Computed values

r2SCAN ΔSCF on r2SCAN+rVV10 geometries gives a surface Hf atom (bonded to 6 O, and to Cl of the adsorbate; 1.7 Å below the adsorbate-free surface's top heavy atom; one of 2 alike) beside the adsorbed product of the step O-H* + HfCl4 → O-HfCl3* + HCl on hydroxylated monoclinic HfO2(-111) surface (2.3 terminal OH/nm², 2.3 bridging OH/nm²) (surface concentration Γ = 0.76 nm⁻²) (remark: its lab check passed, but had no case like this; its calibration, in a metal, may not carry over; the product may have lower forms; less sure for a transition metal in a compound) an EB(Hf 4f7/2) (adsorbate-free surface E_vac = 0, calibrated to one experimental line) of 21.47 eV.